DFT results

formula & space group & case & method & calculated band gap [eV] \\
\hline
ordered Sc$_3$Mg$_{0.5}$Zn$_{0.5}$O & Fm$\bar{3}$m & - & PBEsol+U & 0.00 \\
Ni$_4$Zr$_2$HfAs$_4$ & Pm & lattice parameters set to HfZr$_2$Pd$_4$As$_4$ values & DFT-HSE06 & 0.00 \\